Formula & Space group & Method & Result \\
\hline
Na$_{2}$C$_{2}$O$_{4}$N$_{8}$·3H$_{2}$O & C2 & r2SCAN meta-GGA & r2SCAN gap without the coupling 1.80 eV \\
ordered Ta$_{0.8}$Nb$_{0.2}$Ru & P4/mmm & r2SCAN meta-GGA & shear modulus 82.6 GPa; Young's modulus 223 GPa; Poisson ratio 0.35; density 13.9 g/cm³; hydrostatic bulk modulus 252 GPa; universal anisotropy index 0.23 \\
Co$_{9}$Cu$_{3}$O$_{16}$ & C222 & r2SCAN+U & formation energy -1.2 eV per atom \\
Rb3AsSe16 & Fd-3 & r2SCAN+rVV10 & gap slope with pressure -3.0 meV/GPa; theoretical gap slope with log volume 0.06 eV; theoretical least direct gap slope with log volume 0.00 eV; hydrostatic bulk modulus 19.9 GPa \\
AuGaTe2 & P1 & r2SCAN+rVV10 & electrons per atom (filled shells, Au 5d) 9.6; band centre from the valence band top (filled shells, Au 5d) -4.39 eV; electrons per atom (filled shells, Ga 4s) 1.2; band centre from the valence band top (filled shells, Ga 4s) -7.11 eV; electrons per atom (filled shells, Ga 4p) 1.9; electrons per atom (filled shells, Te 5s) 1.8 \\
Ca2MgMnSe4 & P2/m & r2SCAN meta-GGA & mean Bader charge (Ca) 1.49 e; mean Bader charge (Mg) 1.69 e; mean Bader charge (Mn) 1.22 e; mean Bader charge (Se) -1.47 e \\
PtAgF$_{4}$ & I4/mcm & r2SCAN meta-GGA & formation energy -1.3 eV per atom \\
Cr$_{2}$InCaO$_{8}$ & I$\bar{4}$m2 & r2SCAN+U & largest spin moment within a sphere 0.69 μB \\